First-principles data

hybrid DFT (HSE06) run on Sr2Sc [I4/mmm] finished: calculated Eg = 0.0 eV
DFT (r2SCAN) run on Cd3Mg2STe4 [Imm2] finished: mean atomic volume = 32 Å3/atom
PBEsol+SOC run on SrPtSe6 [P-1] finished: calculated Eg = 0.4 eV
WC run on YNiZn4 [R3m], on the lattice of YPdZn4 finished: mean density of states in a window of roughly ±0.2 eV centred on EF = 0.581 states/eV per atom
PET-OMat-S (machine-learned potential) run on CdAs2 [I4122] (remark: without LO-TO splitting) finished: highest optical phonon frequency at Γ = 242 1/cm
hybrid DFT (HSE06) run on MnSF [P3m1] (remark: not the ground state; doubtful: it includes the strain energy of another functional's geometry) finished: heat of formation = -1.5 eV per atom
r2SCAN+D4 run on CsCaN3O6 [R3] (remark: without LO-TO splitting) finished: highest optical phonon frequency at Γ = 1383 1/cm
r2SCAN+D4 run on MgK2ZnH2F4 [I4/mmm] finished: average electron effective mass = 0.69 m_0
r2SCAN-L run on CaCd2In [Fm-3m], on the lattice of CaAg2In finished: mean density of states in a window of roughly ±0.2 eV centred on EF = 0.318 states/eV per atom
DFT-PBEsol run on YPdMgGe2 [I-4m2] finished: bulk modulus K = 98 GPa
DFT-PBEsol run on Nb2P3 [P-6m2] finished: mean atomic volume = 16 Å3/atom
PBEsol+DMFT run on NbCu [P4/mmm] finished: calculated Eg = 0.0 eV
PET-OMat-S+D3(BJ) (machine-learned potential) run on Mg2CdZnO4 [P-4m2] finished: elastic constant C44 = 50.92 GPa, isotropic Poisson ratio (VRH) = 0.363, vL (polycrystal) = 5.946 km/s, isotropic aggregate VS = 2.756 km/s, θD from the mean sound velocity = 392.7 K
MACE-MPA-0 (machine-learned potential) run on L12 Pt3In finished: lowest q = 0 optical phonon frequency ν_opt (minus sign if imaginary) = 87.94 1/cm
DFT (r2SCAN) run on ZrTaSi [I4/mmm], +1.5% shear strain between [001] and [100] finished: lowest q = 0 optical phonon frequency ν_opt (minus sign if imaginary) = 135.5 1/cm
hybrid DFT (HSE06) run on Ga3VO7 [R3m], -1% biaxial strain in the (11-20) plane finished: calculated Eg = 5.0 eV
DFT (r2SCAN) run on NiAlCu2 [I-4m2] finished: lowest q = 0 optical phonon frequency ν_opt (minus sign if imaginary) = 170.5 1/cm, ρph(300 K) in the ab plane = 6.597 μΩ cm, phonon-limited resistivity along the c axis at room temperature = 4.535 μΩ cm, EPC constant λ = 0.233, electronic mean free path at room temperature = 14.65 nm
DFT (r2SCAN) run on BaLaPd2P2 [P-3m1], at 3 GPa finished: lowest q = 0 optical phonon frequency ν_opt (minus sign if imaginary) = 74.10 1/cm
DFT-PBEsol run on HfTi2Cu3 [P-3m1], on the lattice of HfTi2Zn3 finished: mean density of states in a window of roughly ±0.2 eV centred on EF = 0.908 states/eV per atom, DOS spin polarization near EF = 16.81 %, maximum site-projected spin moment = 0.768 μB
DFT (r2SCAN) run on Ba2MgS2BrCl [I4mm] finished: average electron effective mass = 0.87 m_0
DFT (LDA) run on cubic HgTe [F-43m], -3% biaxial strain in the (001) plane finished: ΔE vs. the undeformed cell = 8.270 meV per atom, avg. in-plane stress (+ = tension) = -1.331 GPa
hybrid DFT (HSE06) run on NiCu [Amm2] finished: mean density of states in a window of roughly ±0.2 eV centred on EF = 0.289 states/eV per atom, DOS spin polarization near EF = -10.28 %, maximum site-projected spin moment = 0.968 μB
DFT-PBEsol run on monoclinic Ga2Se3, +1.5% biaxial strain in the (010) plane (remark: doubtful) finished: static k value = 12
PET-OMat-S+D3(BJ) (machine-learned potential) run on Cs5CuSb2 [R-3m] finished: bulk modulus K = 14 GPa